{"compound": "ordered Na0.2Li0.8F", "space_group": "C2/m", "method": "DFT-r2SCAN", "total magnetic moment per atom [Bohr magnetons per atom]": 0.00}
{"compound": "beryllium nickel telluride (Be5NiTe6)", "space_group": "P42/mmc", "method": "DFT-r2SCAN", "total magnetic moment per atom [Bohr magnetons per atom]": 0.00}
{"compound": "NbCoGe", "space_group": "F-43m", "method": "DFT-r2SCAN", "volume [Å3/atom]": 15.2}
{"compound": "HfSn3O8", "space_group": "P2/m", "system": "(20-1) surface", "method": "DFT-r2SCAN", "E_vac − E_VBM [eV]": 7.76}
{"compound": "B3O2F5", "space_group": "P21", "method": "r²SCAN, of the electrons alone, at long wavelengths", "birefringence": 0.056, "refractive index n": 1.374}
{"compound": "BaPTe3", "space_group": "P21/c", "system": "temperature: 900, bands: hse06, carriers: holes, doping: 19", "method": "perturbation theory (r²SCAN)", "AMSET input high-frequency relative permittivity": 7.8}
{"compound": "ordered Hf0.5Zr0.5O2", "space_group": "P-4m2", "method": "DFT-r2SCAN", "high-frequency dielectric constant": 4.90, "frequency of the softest optical mode at the Brillouin-zone center [cm⁻¹]": 78, "highest Γ-point phonon frequency including LO–TO splitting [cm⁻¹]": 735, "average frequency of the IR-active modes [cm⁻¹]": 84}
{"compound": "Ag2HgGeS4", "space_group": "I-4", "system": "(101) surface", "method": "r²SCAN+rVV10", "specific surface energy [J/m2]": 0.44}